Computed values

We ran r²SCAN on the (001) face of ZrSiS (P4/nmm) (top layer S, then Zr) and found that its change in distance of the outermost S atoms from the slab midplane on relaxation is 0.06 Å.

We ran r2SCAN+rVV10 on the (110) face of La₃PbI₃ (I4₁32) (top layer half a layer of La2I4, then La3PbI3) and found that its change in distance of the outermost La atoms from the slab midplane on relaxation is -0.37 Å.